First-principles data

| formula | symmetry | system | theory | remark | principal ⁷⁵As hyperfine value (smallest in size) [MHz] | principal ⁷⁵As hyperfine value (middle in size) [MHz] | principal ⁷⁵As hyperfine value (largest in size) [MHz] |
|---|---|---|---|---|---|---|---|
| zinc-blende GaAs | F-43m | Si on Ga's site next to a vacancy of Ga, charge -1, spin 1/2, about C1 symmetry, nucleus: As with 3 Ga at 2.45 Å, with the most spin | hybrid DFT (HSE06) | the isotropic part lacks core polarization; in a test radical the isotropic part was over 25% off the all-electron value | 283 | 285 | 741 |